DFT results

r2SCAN on r2SCAN+rVV10 geometries run on TiSi₂(001) (Strukturbericht C54, clean surface), surface Si atom (bonded to 2 Si and 4 Ti, and to Zr of the adsorbate; 0.1 Å below the adsorbate-free surface's top heavy atom; one of 2 alike) beside intact adsorbed ZrCl4, adsorbed at an areal density of 0.64/nm² (remark: the thin slab distorts; the surface is metastable, as it has a lower form; partly dissociated, with a bond stretched by over 18%) finished: initial-state Bader charge of Si (no core hole) = -0.61 e, final-state Bader charge of Si, including the core-hole charge = -1.17 e
r2SCAN on r2SCAN+rVV10 geometries run on hydroxylated α-Al2O3(0001), with 15.3 bridging OH per nm², Si atom (in C6H15O3Si; bonded to 3 O, and to O of the surface) of the adsorbed product of the step O-H* + Si(OEt)4 → O-Si(OEt)3* + EtOH, coverage 0.73 per nm² (remark: the product may have lower forms) finished: initial-state Bader charge of Si (no core hole) = 3.20 e, final-state Bader charge of Si, including the core-hole charge = 3.42 e, core-hole-induced increase in the adsorbate's Bader electron count (overestimates CT) = 0.27
r2SCAN on r2SCAN+rVV10 geometries run on pristine p(2×2)-reconstructed Si(100) with buckled dimers, surface Si atom (bonded to 3 Si, and to N of the adsorbate; 0.3 Å below the adsorbate-free surface's top heavy atom) beside intact adsorbed SiH3(NMe2), adsorbed at an areal density of 0.85/nm² (remark: at best metastable, as a reacted form is lower) finished: initial-state Bader charge of Si (no core hole) = 0.35 e, final-state Bader charge of Si, including the core-hole charge = -0.53 e
r2SCAN on r2SCAN+rVV10 geometries run on adsorbate-free CoSi₂(111) cut to expose an intact Si-Co-Si sandwich layer, surface Si atom (bonded to H, 3 Co and 3 Si, and to Si of the adsorbate; 0.1 Å below the adsorbate-free surface's top heavy atom) beside reacted SiH2Cl2 (split into ClH2Si (on Co and Si) and Cl (on Co and Si)), adsorbed at an areal density of 0.91/nm² (remark: other products may be lower) finished: initial-state Bader charge of Si (no core hole) = 0.91 e, final-state Bader charge of Si, including the core-hole charge = -0.16 e
r2SCAN on r2SCAN+rVV10 geometries run on hydroxylated (1̄11) surface of monoclinic HfO₂ with 2.3 terminal and 2.3 bridging OH groups per nm², Si atom (in C2H7OSi; bonded to O and 2 C, and to O of the surface) of the adsorbed product of the step O-SiMe2(NMe2)* + H2O → O-SiMe2(OH)* + HNMe2 (earlier: SiMe2(NMe2)2 binds at O-H and loses NMe2 as HNMe2), adsorbed at an areal density of 0.76/nm² (remark: the product may have lower forms) finished: initial-state Bader charge of Si (no core hole) = 2.99 e, final-state Bader charge of Si, including the core-hole charge = 2.55 e, core-hole-induced increase in the adsorbate's Bader electron count (overestimates CT) = 0.31
r2SCAN meta-GGA run on alpha-quartz silicon(IV) oxide, substitutional Br impurity at the O site, charge +1, atom: Si with 3 O at 1.58 to 1.59 Å and 1 Br at 2.30 Å, 2.3 Å from the defect finished: ground-state partial charge on silicon from Bader analysis = 3.14 e, Si Bader charge variation ΔQ with respect to the perfect lattice = -0.09 e
r2SCAN on r2SCAN+rVV10 geometries run on bare (010) surface of NiSi (space group Pnma, b < a and b < c), surface Si atom (bonded to 6 Ni and Si; 1.7 Å below the surface's top heavy atom; one of 8 alike) (remark: the thin slab distorts; the surface is metastable, as it has a lower form) finished: initial-state Bader charge of Si (no core hole) = 0.82 e, final-state Bader charge of Si, including the core-hole charge = -0.22 e, spread of the Si 2p3/2 initial-state shifts across like atoms (highest minus lowest) = 0.10 eV
r2SCAN meta-GGA run on beta-trisilicon tetranitride [P6₃/m], nitrogen–silicon divacancy, charge state -3, at the N site with 3 Si neighbors at 1.73 Å (remark: the vacancy's electrons may be shared out unevenly) finished: q_Bader(Si) averaged over 2 atoms 2.1 Å from the defect center = 2.28 e, Bader partial charge q on one nitrogen atom lying 2.2 Å from the defect center = -2.20 e, q_Bader(N) averaged over 2 atoms 2.3 Å from the defect center = -2.21 e, Bader partial charge q on one nitrogen atom lying 2.7 Å from the defect center = -2.28 e, q_Bader(Si) averaged over 2 atoms 3.0 Å from the defect center = 3.08 e, q_Bader(N) averaged over 2 atoms 3.0 Å from the defect center = -2.32 e
r2SCAN meta-GGA run on 4H-SiC [P63mc], P on C's site next to a vacancy of C, 4H polytype, charge +1, on the C site with 4 Si at 1.89 Å and the C site with 4 Si at 1.88 to 1.90 Å, atom: Si with 2 C at 1.87 Å, 1 P at 2.25 Å and 1 Si at 2.49 Å, 1.7 Å from the defect finished: ground-state partial charge on silicon from Bader analysis = 1.72 e, Si Bader charge variation ΔQ with respect to the perfect lattice = -1.01 e
r2SCAN on r2SCAN+rVV10 geometries run on pristine rhodium (111) substrate, Si atom (in SiH; bonded to H, and to 3 Rh of the surface) of reacted SiH2I2 (split into SiH (on Rh), H (on Rh) and 2 × I (on Rh)), adsorbed at an areal density of 1.01/nm² (remark: other products may be lower) finished: initial-state Bader charge of Si (no core hole) = 1.63 e, final-state Bader charge of Si, including the core-hole charge = 0.43 e, core-hole-induced increase in the adsorbate's Bader electron count (overestimates CT) = 1.88
r2SCAN on r2SCAN+rVV10 geometries run on TiN(111) with a mixed O/OH termination (O:OH = 2:1) filling all sites of the next N layer, Si atom (in C7H18NSi, which has no bond to the surface; bonded to N and 3 C) of reacted trimethyl(pyrrolidino)silane (turned into C7H18NSi (with H from the slab, with no bond to the surface)), adsorbed at an areal density of 1.08/nm² (remark: an idealized termination; other products may be lower; the hole is probably overscreened in this small cell; a charge-transfer final state, so the main line may lie higher) finished: final-state Bader charge of Si, including the core-hole charge = 1.99 e, core-hole-induced increase in the adsorbate's Bader electron count (overestimates CT) = 0.64
r2SCAN on r2SCAN+rVV10 geometries run on pristine ruthenium (0001) substrate, Si atom (bonded to H and 3 C) of intact adsorbed SiHMe3, adsorbed at an areal density of 0.99/nm² (remark: at best metastable, as a reacted form is lower) finished: initial-state Bader charge of Si (no core hole) = 2.74 e, final-state Bader charge of Si, including the core-hole charge = 1.74 e, core-hole-induced increase in the adsorbate's Bader electron count (overestimates CT) = 0.32
r2SCAN on r2SCAN+rVV10 geometries run on bare RuAl(110), Si atom (bonded to 3 H and N) of intact adsorbed SiH3(NEt2), coverage 1.00 per nm² (remark: at best metastable, as a reacted form is lower; the hole is probably overscreened in this small cell; a charge-transfer final state, so the main line may lie higher) finished: final-state Bader charge of Si, including the core-hole charge = 1.99 e, core-hole-induced increase in the adsorbate's Bader electron count (overestimates CT) = 0.44
r2SCAN on r2SCAN+rVV10 geometries run on Si₀.₅Ge₀.₅(100)-2×1 with 1 ML of H (one on every dimer atom), surface Si atom (bonded to Si and 2 Ge, and to O of the adsorbate; 2.6 Å below the adsorbate-free surface's top heavy atom) beside reacted MoO2Cl2 (split into Cl2HMoO (with H from the slab, on Ge) and O (on Si)), adsorbed at an areal density of 0.82/nm² (remark: one random arrangement of the alloy; other products may be lower) finished: initial-state Bader charge of Si (no core hole) = 1.12 e, final-state Bader charge of Si, including the core-hole charge = 0.20 e
r2SCAN on r2SCAN+rVV10 geometries run on pristine tungsten (110) substrate, Si atom (in C6H15O3Si; bonded to 3 O, and to W of the surface) of reacted Si(OEt)4 (split into C6H15O3Si (on W) and C2H5O (on W)), adsorbed at an areal density of 0.88/nm² (remark: other products may be lower) finished: initial-state Bader charge of Si (no core hole) = 1.94 e, final-state Bader charge of Si, including the core-hole charge = 1.74 e, core-hole-induced increase in the adsorbate's Bader electron count (overestimates CT) = 0.96